DFT results

formula & symmetry & case & functional & result \\
\hline
Eu2Au2Sn5 & P21/m & 151Eu Mössbauer spectrum & r²SCAN & mean isomer shift δ with respect to EuF3 -10.6 mm/s \\
Li3VO4·6H2O & R3 & - & r²SCAN & calculated E_gap 4.52 eV \\